According to HSE06 hybrid DFT, the In(Ca) defect (site 2 of 2) in two-layer pseudowollastonite (CaSiO3) (C2/c) (1 in every 6 substituted) (remark: doubtful: two programs disagree under PBEsol) has a largest local magnetic moment (spin contribution) of 0.235 μ_B.
According to DFT-LDA, the neutral S(Se) defect (site 3 of 3) in monoclinic ZrPtSSe3 (Pm) (pure-element reservoirs, 24-atom supercell) (remark: doubtful: it includes the strain energy of another functional's geometry) has an E_f of -0.58 eV.
According to DFT-LDA, the In(Cu) defect in chalcopyrite-type CuPN2 (1 in every 8 substituted) (remark: doubtful: it includes the strain energy of another functional's geometry) has a substitution energy of 4.05 eV.
At the GGA-PBEsol level, the (010) facet of orthorhombic Pb5S2SeTe2 (Imm2) (6.2 Å thin film) shows a surface energy σ of 0.15 J m⁻².
According to r2SCAN meta-GGA, the Pt(In) defect in α′-Ag3In (1 in every 8 substituted) has a lattice parameter along the a axis of 4.169 Å, an average of the 12 shortest interatomic distances from the doping site of 2.908 Å and a change in cell volume per atom of -1.111 %.
According to r2SCAN+D3(BJ)-ATM, the (001) facet of orthorhombic Y2Pt (Pnma) (8.7 Å thin film) has a vacuum work function of 2.78 eV.
At the HSE06 hybrid DFT level, the (11-20) facet of rhombohedral Y3C (R-3m) (3.5 Å thin film) (remark: doubtful: it includes the strain energy of another functional's geometry) shows a surface energy σ of 1.01 J m⁻².
At the HSE06 hybrid DFT level, monoclinic ScAuOSe (P21) shows a calculated width of the largest electronic gap close to E_F of 2.158 eV and a calculated HOMO-LUMO gap of 2.158 eV.
At the DFT-LDA level, the (11-20) facet of trigonal In2Al2AsSb3 (P3m1) (4.4 Å thin film) shows an ionisation energy of 5.28 eV.
At the HSE06 hybrid DFT level, monoclinic Sn4S6SeTe (Cm) shows a calculated width of the largest electronic gap close to E_F of 0.922 eV and a calculated HOMO-LUMO gap of 0.922 eV.
According to PBEsol+DMFT, the (100) surface of LiRuO3 (Pnma) (10.3 Å film) has a largest screened d-shell local moment in the paramagnetic phase of 0.704 μ_B, a largest instantaneous d-shell magnetic moment of 1.779 μ_B and a quasiparticle mass enhancement of 1.709.
According to r2SCAN meta-GGA, rhombohedral CaZn (R-3m) has a lattice parameter along the a axis of 4.364 Å, a lattice constant c of 21.06 Å, a ρ of 3.025 g/cm^3, a mean nearest-neighbour distance of 2.823 Å and a min. internuclear distance of 2.520 Å. When CaZn (CrB type, Cmcm) is measured, the density is 3.23 g/cm³ (X-ray density, X-ray diffraction).
According to r2SCAN meta-GGA, the Ta(Y) defect in orthorhombic Y2Pd4InGe3 (C222) (1 in every 6 substituted) has a substitution energy of 3.32 eV.
According to GGA-PBEsol, rhombohedral La2AsTe (R-3m) has a cell volume per atom of 30.5 Å3/atom.
According to r2SCAN meta-GGA, the B(C) defect (next to 2 Nb, 3 Ta and 1 Ti) in triclinic Ta3Nb2TiC6 (P-1) (1 in every 12 substituted) has a lattice parameter along the a axis of 3.155 Å, a unit cell dimension b of 5.461 Å, a lattice constant c of 8.346 Å, an average of the 6 shortest interatomic distances from the doping site of 2.244 Å and a change in cell volume per atom of 0.720 %.
At the r2SCAN+D3(BJ)-ATM level, tetragonal Li2MgTiO4 (I-4m2) shows a calculated energy band gap of 2.31 eV.